Simulation summary

Within WC, TaNiB in Cmcm is found to have a volume per atom of 10.9 Å³/atom.

Within HSE06+D3(BJ), the point defect Se_{Pt}^{×} (site 3 of 3) in SnPt3Se8 in No. 10 (24-atom cell, from the pure elements) (remark: doubtful: it includes the strain energy of another functional's geometry) is found to have a defect formation energy of 2.06 eV.